Simulation summary

Within r²SCAN, AuLa5 (space group P4/mmm, no. 123) is found to have a density of states within about 0.2 eV of the Fermi level of 1.383 states/eV per atom. A neutral O interstitial in WCr4 (space group I4/m) (25-atom cell) was studied in HSEsol, where its density of states within about 0.4 eV of the Fermi level equals 0.506 states/eV per atom. FeCo8Ni3 (space group P-31m) was studied in MEAM (force field), where its volume equals 11 Å³ per atom. a tetragonal yttrium dicarbide(001) slab (9.2-Å-thick slab) was studied in LDA (remark: doubtful: it includes the strain energy of another functional's geometry), where its surface energy equals 1.4 J/m². a Ta2S3(110) slab (space group P21/m, no. 11) (8.6-Å-thick slab) was studied in HSE06 (remark: doubtful: this k-mesh is coarse for a metal), where its ionization potential equals 3.4 eV. Ta substituting for Mo (site 1 of 2) in TiMo2VS8 (space group P3m1) (1 in 6) was studied in LDA, where its density of states within about 0.4 eV of the Fermi level equals 0.383 states/eV per atom, its spin polarisation near the Fermi level equals -6.73 %, its net spin moment of the cell equals 2.072 μB and its largest spin moment on one atom equals 0.677 μB. Within PBEsol, Se_Cl in a sheet of ZrBrCl (dopant: Se, 12.5%) (remark: doubtful) is found to have an electron affinity of 4.5 eV. lithium orthoniobate (space group Pmn21, no. 31) was studied in PBEsol, where its mean electron mass equals 3.30 electron masses. Within r²SCAN, SnMoO4 (space group I41md) (remark: not the ground state) is found to have a net moment of 0.3 μB per atom. Within r²SCAN, the (101) surface of Ta2Ru3Al (space group P4/mmm) (5.9 Å film) is found to have a work function of 3.9 eV. Neutral Rh_i in Au2RhY (space group I4/mmm, no. 139) (36-atom supercell) was studied in r²SCAN, where its largest shift of a host atom equals 1.095 Å. Within r²SCAN, GaTi8C4 (space group C2/m, no. 12) is found to have a lattice constant a of 14.92 Å, a lattice constant b of 3.111 Å and a lattice constant c of 10.55 Å. The (0001) surface of Cu3In (space group P63/mmc) (4.3 Å film) was studied in HSE06, where its calculated band gap equals 0.0 eV. η-carbide-type Cu3Ti3O was studied in optPBE-vdW, where its density of states within about 0.4 eV of the Fermi level equals 0.926 states/eV per atom. Within vdW-DF, an InBa2O3Cl(100) slab (space group P4/nmm, no. 129) (4.2-Å-thick slab) (remark: doubtful: it includes the strain energy of another functional's geometry) is found to have a surface energy of 0.7 J/m². Within MS-PBEl, In_Ga in Ga2Ag2Mg2Ba (space group R-3m, no. 166) (on 1 of 8 sublattice sites) (remark: doubtful: it includes the strain energy of another functional's geometry) is found to have a substitution energy of 0.1 eV.